an actinium triiodide(100) slab in P2_1/m was studied in r2SCAN+rVV10, where its surface energy γ equals 0.07 J/m2. Within r2SCAN+rVV10, an YSc2Ge6SbTe12(130) slab in C2/m is found to have a surface energy γ of 0.48 J/m2. Within r²SCAN, a SbSiAs4Te3(01-12) slab in P-3 is found to have a surface energy γ of 0.33 J/m2. Within r2SCAN+rVV10, a Mo13N24(001) slab in C2/m is found to have a surface energy γ of 2.52 J/m2. an Y2AuAl(111) slab in Fm-3m was studied in r²SCAN, where its surface energy γ equals 1.08 J/m2. Within r2SCAN+rVV10, a perovskite lanthanum yttrium oxide(121) slab is found to have a surface energy γ of 1.32 J/m2. Within r²SCAN, the (0001) surface of La2Si in P-62m is found to have a surface energy γ of 0.83 J/m2. The (20-1) surface of Cu2Nb7TcO20F in Cm was studied in r²SCAN (remark: perhaps lowered by a distortion), where its surface energy γ equals 0.95 J/m2.